Crystal & System & Functional & Remark & Result \\
\hline
gaseous GaCl(NEtMe) & name: chloro(ethylmethylamido)gallium & PBE0-D3(BJ)//ωB97X-D3(BJ) & not checked against measurements; the ion is at best metastable & adiabatic ionization energy 6.93 eV \\
gaseous B(NHMe)2 & name: bis(methylamido)boron & ωB97M-V//ωB97X-D3(BJ) & not checked against measurements & adiabatic ionization energy 5.22 eV \\
gaseous TiHCl2 & name: dichlorohydridotitanium & r²SCAN-D4//ωB97X-D3(BJ) & not checked against measurements; a ground state's spin is unsure & adiabatic ionization energy 8.43 eV \\
gaseous TaCl3(O2CH) & name: trichloro(formato)tantalum & ωB97M-V//ωB97X-D3(BJ) & not checked against measurements & adiabatic ionization energy 7.13 eV \\
gaseous Si(O)H2 & name: dihydridooxosilicon & B2GP-PLYP-D3(BJ)//ωB97X-D3(BJ) & the ion is at best metastable & adiabatic ionization energy 10.54 eV \\
gaseous CF3CFC(O)CF(CF3)2 & - & ωB97M-V//ωB97X-D3(BJ) & not checked against measurements & adiabatic ionization energy (the cation is rearranged) 9.40 eV \\
gaseous i-C3F7 & name: heptafluoroisopropyl radical & B2GP-PLYP-D3(BJ)//ωB97X-D3(BJ) & - & adiabatic ionization energy 10.05 eV; adiabatic electron affinity 2.49 eV \\
gaseous Hdmpd & name: 2,4-dimethyl-1,3-pentadiene & r²SCAN-D4//ωB97X-D3(BJ) & - & adiabatic ionization energy 7.56 eV \\